Simulation summary

Formula, Symmetry, Case, Method, Remark, Copper-63 hyperfine interaction along the principal axis of weakest coupling [MHz], ⁶³Cu principal hyperfine coupling constant (intermediate in magnitude) [MHz], Principal value of A(⁶³Cu) with the largest magnitude [MHz], Core-polarization contribution to the isotropic hyperfine coupling constant of ⁶³Cu [MHz]
corundum (alumina), -, "N atom occupying an O lattice site complexed with Cu in an interstitial position (N_O–Cu_i), charge +3, spin 3/2, about C1 symmetry, nucleus: Cu with 5 O at 1.91 to 1.98 Å, 1 N at 1.93 Å and 1 Al at 2.28 Å, part of the defect, 1.93 Å from the atom with the most spin", DFT-HSE06, "transition-metal guests' couplings missed their lab check; much of the isotropic part may be the PAW potential's error; the orbital term is left out, and may be large", -169, -182, -228, -90.3
wurtzite ZnO, P63mc, "Cu on Zn's site next to Mg on Zn's site, charge 0, spin 1/2, about C1 symmetry, nucleus: Cu with 4 O at 1.89 to 2.04 Å, part of the defect and with the most spin", DFT-HSE06, "transition-metal guests' couplings missed their lab check; much of the isotropic part may be the PAW potential's error; the orbital term is left out, and may be large", -317, 350, -692, -247